Calculated properties

* CdP<sub>2</sub>Sb<sub>2</sub>Zn [#1]: HSEsol calculated band gap 0.43 eV
* Sr2PbS3 [P-3m1]: HSE06 calculated band gap 2.77 eV
* AgAl4 [C2/m]: PBEsol resistivity at 300 K 6.0 μΩ cm
* InMg<sub>2</sub>Rh<sub>3</sub> [#65], under uniaxial strain of -2.25% in the [100] direction: HSE06 lowest optical phonon at the zone centre (negative if imaginary) 95.84 cm⁻¹